## Ra2BaCoO4(O2) [P-1], temperature: 300
Boltzmann equation in the hybrid HSE06 results
mean ratio of phonon linewidth to phonon frequency at 300 K from the Boltzmann equation with HSE06 force constants: 12.80 %

## orthorhombic Zn3H2Cl4 [Fdd2], temperature: 300
Boltzmann equation in the hybrid HSE06 results
mean ratio of phonon linewidth to phonon frequency at 300 K from the Boltzmann equation with HSE06 force constants: 9.44 %

## orthorhombic CsGaSCl2 [Pnma], temperature: 300
Boltzmann equation in the hybrid HSE06 results
mean ratio of phonon linewidth to phonon frequency at 300 K from the Boltzmann equation with HSE06 force constants: 13.89 %

## Cs2SrVO4 [P21/m], temperature: 300
Boltzmann equation in the hybrid HSE06 results
mean ratio of phonon linewidth to phonon frequency at 300 K from the Boltzmann equation with HSE06 force constants: 19.70 %

## monoclinic LiNiCr(PO4)2 [Cm], temperature: 300
Boltzmann equation in the hybrid HSE06 results
mean ratio of phonon linewidth to phonon frequency at 300 K from the Boltzmann equation with HSE06 force constants: 2.03 %
κC/(κP + κC) at 300 K (phonon BTE, HSE06): 4.58 %

## Gd7ScMo6O30 [R-3], temperature: 300
Boltzmann equation in the hybrid HSE06 results
mean ratio of phonon linewidth to phonon frequency at 300 K from the Boltzmann equation with HSE06 force constants: 3.89 %
κC/(κP + κC) at 300 K (phonon BTE, HSE06): 43.65 %

## monoclinic Cs3CuSiSe4 [Cm], temperature: 300
Boltzmann equation in the hybrid HSE06 results
mean ratio of phonon linewidth to phonon frequency at 300 K from the Boltzmann equation with HSE06 force constants: 9.61 %

## rhombohedral Rb6MgTl6Sn6 [R-3], temperature: 300
Boltzmann equation in the hybrid HSE06 results
mean ratio of phonon linewidth to phonon frequency at 300 K from the Boltzmann equation with HSE06 force constants: 9.17 %

## monoclinic AgFeGe2O6 [C2/c], temperature: 300
Boltzmann equation in the hybrid HSE06 results
mean ratio of phonon linewidth to phonon frequency at 300 K from the Boltzmann equation with HSE06 force constants: 3.42 %
κC/(κP + κC) at 300 K (phonon BTE, HSE06): 23.37 %

## LaCu3Ga4O12 [Im-3], temperature: 300
Boltzmann equation in the hybrid HSE06 results
mean ratio of phonon linewidth to phonon frequency at 300 K from the Boltzmann equation with HSE06 force constants: 1.32 %

## monoclinic Ni2Ge3O8 [C2/m], temperature: 300
Boltzmann equation in the hybrid HSE06 results
mean ratio of phonon linewidth to phonon frequency at 300 K from the Boltzmann equation with HSE06 force constants: 1.45 %
κC/(κP + κC) at 300 K (phonon BTE, HSE06): 2.32 %

## rhombohedral AlCrF6 [R-3], temperature: 300
Boltzmann equation in the hybrid HSE06 results
mean ratio of phonon linewidth to phonon frequency at 300 K from the Boltzmann equation with HSE06 force constants: 1.42 %
κC/(κP + κC) at 300 K (phonon BTE, HSE06): 3.47 %

## WBO3 [R-3c], temperature: 300, grain: 20
Boltzmann equation in the hybrid HSE06 results
mean ratio of phonon linewidth to phonon frequency at 300 K from the Boltzmann equation with HSE06 force constants: 0.70 %
κC/(κP + κC) at 300 K (phonon BTE, HSE06): 1.00 %

## monoclinic NiCo2(AsO4)2 [C2/m], temperature: 300
Boltzmann equation in the hybrid HSE06 results
mean ratio of phonon linewidth to phonon frequency at 300 K from the Boltzmann equation with HSE06 force constants: 1.73 %
κC/(κP + κC) at 300 K (phonon BTE, HSE06): 3.93 %

## Ni(NO3)2 [Pa-3], temperature: 300
Boltzmann equation in the hybrid HSE06 results
mean ratio of phonon linewidth to phonon frequency at 300 K from the Boltzmann equation with HSE06 force constants: 4.41 %
κC/(κP + κC) at 300 K (phonon BTE, HSE06): 22.79 %

## tetragonal WOF2 [I4/m], temperature: 300
Boltzmann equation in the hybrid HSE06 results
mean ratio of phonon linewidth to phonon frequency at 300 K from the Boltzmann equation with HSE06 force constants: 1.89 %
κC/(κP + κC) at 300 K (phonon BTE, HSE06): 3.02 %